First-principles data

Calculations on MoRu₂ in #12 with r2SCAN yield an E_form of -0.02 eV/atom.
With r2SCAN, we obtain for La2RhAu in P21/m an E_form of -0.85 eV/atom.